Mg2CdHgSe4 [I-42m] by DFT-PBEsol -> formation enthalpy -0.79 eV/atom
AsBiRb6S8 [P-43m, no. 215] by DFT-PBEsol -> formation enthalpy -0.81 eV/atom
LiNi2Cu9 [P-3m1] by r2SCAN+rVV10 -> formation enthalpy 0.01 eV/atom
Mg2SSe [Pmmn, no. 59] by DFT (r2SCAN) -> formation enthalpy -1.56 eV/atom
Te6VZr2 [C2/m, no. 12], two-dimensional structure, 1 ML by HSE06+D3(BJ) (remark: doubtful: it includes the strain energy of another functional's geometry) -> formation enthalpy -0.64 eV/atom
AgCaS3Y [P2_1/m, no. 11] by hybrid DFT (HSE06) -> formation enthalpy -1.73 eV/atom
Cu2Hf [I4/mmm, no. 139] by DFT (r2SCAN) -> formation enthalpy -0.12 eV/atom
NbNi2 [P6_3/mmc, no. 194] by DFT (r2SCAN) -> formation enthalpy -0.18 eV/atom